Calculated properties

PET-OMat-S (machine-learned potential) gives the tetragonal BaZnTiSe₄(100) surface (P4/nbm, no. 125) (film thickness 16.3 Å) a surface energy of 0.1 J/m².
r2SCAN gives monoclinic In₃Al₂PSb₄ (Cm, no. 8) a lattice constant a of 14.67 Å, a lattice constant b of 4.418 Å and a lattice constant c of 10.82 Å.
DD-RSH-CAM predicts that a neutral cesium vacancy in tetragonal cesium tetrachloroplatinate (Cs₂PtCl₄) (P4/mmm, no. 123) (28-atom simulation cell) has a theoretical widest gap near the Fermi level of 4.735 eV, a theoretical gap between filled and empty levels of 0.359 eV, a net spin moment of the cell of 1 μB and a largest spin moment on one atom of 0.148 μB.
optB88-vdW gives the (101) surface of LaY5Al4 (P4/mmm) (10.5 Å film) (remark: doubtful) a density of states within about 0.2 eV of the Fermi level of 0.961 states/eV per atom.
HSE06+D3 predicts that a sheet of GeSbTe3 (R-3) (1 layer) has an ionization energy of 5.2 eV.
SOGGA predicts that tetragonal LaRh₂SiP (I4mm, no. 107) has a volume of 16 Å³ per atom.
HSE06 gives the tetragonal SrCa₅Zn₄(101) surface (P4/mmm, no. 123) (film thickness 10.8 Å) a work function of 3.1 eV.
HSE06 predicts that Ga substituting for Si (site 3 of 3) in Sr2MnPt3Si4 (P-4m2) (25% Ga) has a density of states within about 0.4 eV of the Fermi level of 0.376 states/eV per atom, a spin polarisation near the Fermi level of -2.72 %, a net spin moment of the cell of 4.025 μB and a largest spin moment on one atom of 4.244 μB.
rVV10 gives antimony incorporated on the selenium sublattice (next to 1 In) in trigonal YInSe₃ (P3m1, no. 156) (on 1 of 27 sublattice sites) a net spin moment of the cell of 1 μB and a largest spin moment on one atom of 0.285 μB.
r2SCAN predicts that a neutral phosphorus vacancy in rhombohedral KNa₂Cu₃P₂ (R-3m, no. 166) (32-site supercell, all Δμ = 0 relative to the elemental phases) has a formation energy of 3.4 eV.
PBEsol gives the MoSi2-type Au₂Al(100) surface (film thickness 6.7 Å) a work function of 4.5 eV.
PBEsol gives a neutral sulfur vacancy in tetragonal Ba₃In₂O₄S₂ (I4/mmm, no. 139) (33-atom simulation cell) (remark: doubtful) a net spin moment of the cell of 0.312 μB and a largest spin moment on one atom of 0.029 μB.
TM predicts that hexagonal CrMoPt₆ (P-6m2, no. 187) has a theoretical band gap of 0.0 eV.
mBEEF predicts that monoclinic Sc₄FeGa (C2/c, no. 15) has a theoretical band gap of 0.0 eV.
r2SCAN predicts that a neutral Cu vacancy in CuO (I4/m) (32-atom cell, O-rich) has a formation energy of -0.2 eV.
LDA gives Fe13Ge3 (Pm-3m) a density of states within about 0.4 eV of the Fermi level of 1.022 states/eV per atom, a spin polarisation near the Fermi level of -11.17 % and a largest spin moment on one atom of 2.395 μB.
PBEsol predicts that Fe substituting for Al (next to 9 Al and 3 Mn) in Mn5Al8 (R3m) (1 in 16) has a lattice constant a of 12.28 Å, a lattice constant c of 7.696 Å, a mean distance from the doped site to its 12 nearest neighbours of 2.516 Å and a change in volume per atom of -1.989 %.
PBEsol+U predicts that cubic Ba₂UNiO₆ (Fm-3m, no. 225) has a Poisson's ratio (Hill average) of 0.310, a longitudinal speed of sound in a polycrystal of 5.086 km/s, a transverse speed of sound in a polycrystal of 2.668 km/s and an elastic Debye temperature of 367.9 K.
MACE-MPA-0 (machine-learned potential) predicts that the trigonal WMoC(10-10) surface (P-3m1, no. 164) (film thickness 5.3 Å) has a surface energy of 3.1 J/m².
PBEsol predicts that Na3Ba2SrAsSb2 (Amm2) has a hole mass (harmonic mean over directions) of 0.235 m_e and an energy of mixing from Na3Ba3AsSb2 and Na3Sr3AsSb2 in the P-62m structure of 1.089 meV/atom.
r²SCAN+rVV10 gives antimony incorporated on the lead sublattice in cubic LiZrRhPb (F-43m, no. 216) (on 1 of 8 sublattice sites) a theoretical widest gap near the Fermi level of 1.356 eV and a theoretical gap between filled and empty levels of 0.000 eV.
LAK gives tetragonal BaSiN₂ (I-42d, no. 122) an onset of strong absorption (10 per μm) of 3.257 eV, a reflectance at 589 nm of 17.47 %, a refractive index at 589 nm of 2.436, an extinction coefficient at 589 nm of 0.000, a refractive index at 193 nm of 2.539 and an extinction coefficient at 193 nm of 1.201.
MACE-MPA-0 (machine-learned potential) gives monoclinic Ti₄PdCu (P2/m, no. 10) a volume of 16 Å³ per atom.
SG4 predicts that rhombohedral BeZn₃S₂Se₂ (R3m, no. 160) has a hole mass (harmonic mean over directions) of 0.362 m_e.